Computed values

NbCo<sub>2</sub>Pb in Fm-3m (lattice parameters set to NbCo<sub>2</sub>Sn values) was studied in r²SCAN, where its mean distance to the closest neighbouring atom equals 2.668 Å and its mean bond length between the Pb site and its 8 nearest neighbours equals 2.668 Å.
Within r²SCAN, WRu<sub>2</sub>Co in R-3m (lattice parameters set to WMo<sub>2</sub>Co values) is found to have a mean distance to the closest neighbouring atom of 2.721 Å and a mean bond length between the Ru site and its 12 nearest neighbours of 2.766 Å.
Within PBEsol, Cu<sub>2</sub>TeSe<sub>6</sub> in P-31m (lattice parameters set to Pd<sub>2</sub>TeSe<sub>6</sub> values) is found to have a mean distance to the closest neighbouring atom of 2.575 Å and a mean bond length between the Cu site and its 6 nearest neighbours of 2.542 Å.
Within HSE06, AlN in F-43m (+3% shear, axes [110] and [001]) is found to have a mean distance to the closest neighbouring atom of 1.878 Å, a minimum first-shell distance around N of 1.878 Å and a longest N bond length in the first coordination shell of 1.903 Å.
ordered Ba<sub>0.5</sub>Sr<sub>0.5</sub>ZrO<sub>3</sub> in R3m (15 GPa) was studied in PBEsol (remark: doubtful: the cell's symmetry or starting geometry may have kept it from a lower structure), where its mean distance to the closest neighbouring atom equals 2.188 Å, its minimum first-shell distance around Sr equals 2.841 Å and its longest Sr bond length in the first coordination shell equals 2.841 Å.
In<sub>2</sub>O<sub>3</sub> in C2/m (lattice parameters set to Gd<sub>2</sub>O<sub>3</sub> values) was studied in PBEsol, where its mean distance to the closest neighbouring atom equals 2.180 Å and its average distance from the In site to its first coordination shell equals 2.373 Å.
V<sub>2</sub>Pb in I4/mmm (lattice parameters set to V<sub>2</sub>Sn values) was studied in r²SCAN, where its mean distance to the closest neighbouring atom equals 2.633 Å and its mean bond length between the Pb site and its 10 nearest neighbours equals 2.828 Å.
Within r²SCAN, Ba<sub>2</sub>CdPb<sub>7</sub> in P-4m2 (lattice parameters set to Ba<sub>2</sub>CdIn<sub>7</sub> values) is found to have a mean distance to the closest neighbouring atom of 3.070 Å and an average distance from the Pb site to its first coordination shell of 2.956 Å.
Within HSE06, B4SbAsP2 in Pm (+3% shear strain between [010] and [001]) is found to have a mean distance to the closest neighbouring atom of 2.001 Å, a minimum first-shell distance around P of 1.917 Å and a longest P bond length in the first coordination shell of 2.022 Å.
Within r²SCAN, CoRh in Pnma (lattice parameters set to CoNi values) is found to have a mean distance to the closest neighbouring atom of 2.409 Å and a mean bond length between the Rh site and its 12 nearest neighbours of 2.470 Å.
Within rev-vdW-DF2, H<sub>2</sub>CdF<sub>4</sub> in C2/m (lattice parameters set to H<sub>2</sub>HgF<sub>4</sub> values) is found to have a mean distance to the closest neighbouring atom of 1.287 Å and a mean bond length between the Cd site and its 2 nearest neighbours of 2.128 Å.
Within HSE06, Ga<sub>2</sub>Al<sub>5</sub>P<sub>7</sub> in R3m (uniaxial ε_[11-20] = +2%, ε<sub>⊥</sub> = 0) is found to have a mean distance to the closest neighbouring atom of 2.375 Å, a minimum first-shell distance around P of 2.373 Å and a longest P bond length in the first coordination shell of 2.392 Å.